Simulation summary

rev-vdW-DF2 gives SiH4(ads) on F-precovered Ir(111) with an F areal density of 7.8 × 10^14 cm⁻² (surface cell area 1.03 nm²) (remark: an adsorbed state may be short-lived; only a state on top of the layer, and a chemisorbed one may have been missed; it may split as it lands) a Si–H bond length in the adsorbate of 1.49 angstrom.

rev-vdW-DF2 gives SiH3Cl adspecies on the Si termination of CoSi2(111) a Si–H bond length in the adsorbate of 1.49 angstrom and a Si–Cl bond length in the adsorbate of 2.08 angstrom.

rev-vdW-DF2 gives SiH3Cl(ads) on (Ni,Si)-terminated NiSi(111) (Si precoverage = 2.6 atoms/nm²) (surface cell area 1.16 nm²) a Si–H bond length in the adsorbate of 1.49 angstrom and a Si–Cl bond length in the adsorbate of 2.08 angstrom.

rev-vdW-DF2 gives SiH4 adsorbed on Si-terminated C54-TiSi2(111) precovered with 4.4 CH3CH(CH3)O per nm² (1.36 nm² cell) (remark: the surface itself rearranges; the layer rearranges into a lower form than its reference; an adsorbed state may be short-lived; it may split as it lands; the search may have missed a lower arrangement of the layer) a Si–H bond length in the adsorbate of 1.49 angstrom.

rev-vdW-DF2 gives SiH4* on Ru(0001) at an acac precoverage of 2.5 nm⁻² (1.59 nm² cell, acac: acetylacetonate) (remark: an adsorbed state may be short-lived; only a state on top of the layer, and a chemisorbed one may have been missed; it may split as it lands) a Si–H bond length in the adsorbate of 1.49 angstrom.